| crystal | symmetry | case | method | result |
|---|---|---|---|---|
| monoclinic LaNbO4 | - | Ta incorporated on the La sublattice, 1 out of 4 | r2SCAN meta-GGA | total spin magnetic moment of the cell 2 μ_B; maximum local spin moment 0.503 μ_B |
| CaO2 | #71 | - | MACE-MPA-0 (machine-learned potential) | bulk modulus 95 GPa |